Simulation summary

r2SCAN on r2SCAN+rVV10 geometries predicts that an O atom (bonded to H and O) of intact adsorbed H2O2 on bare, unpassivated (110) InP (adsorbate coverage of 0.68 per nm²) (remark: at best metastable, as a reacted form is lower; less sure, as electrons probably drifted into a level that the hole pulls down) has a final-state partial charge on O from Bader analysis, including the charge of the core hole of -0.40 e and a number of electrons gained by the adsorbate on core-hole formation from Bader analysis, which overestimates the charge transfer of 0.59.

DD-PBE0 on HSE06 geometries gives Co at the Si position in sinoite (Si$_{2}$N$_{2}$O) (charge -1, spin 2, about C1 symmetry, nucleus: Si with 1 O at 1.59 Å and 3 N at 1.73 to 1.74 Å, 3.16 Å from the atom with the most spin) (remark: the isotropic part lacks core polarization) a ²⁹Si isotropic hyperfine coupling constant of -5.20 MHz and an anisotropic ²⁹Si hyperfine constant b (A∥ = a + 2b) of -0.89 MHz.

PBEsol ΔSCF on r2SCAN+rVV10 geometries predicts that a C atom (in C4H10Al; bonded to 2 H, C and Al; one of 2 alike) of the adsorbed product of the step O-H* + AlEt3 → O-AlEt2* + C2H6 on hydroxylated monoclinic ZrO$_{2}$ (001) facet with 7.5 μ-OH groups per nm² (adsorbate coverage of 0.93 per nm²) (remark: its lab check passed, but had no case like this; the product may have lower forms) has a C 1s binding energy (referenced to the vacuum level of the adsorbate-free surface, calibrated to one measured line) of 288.10 eV.

RPBE gives a single Na adatom on clean RuAl(110) (remark: the same calculation in r2SCAN+rVV10 missed its lab check on metal adatoms) a ΔE$_{ads}$ from the free atom (negative = exothermic) of -1.860 eV.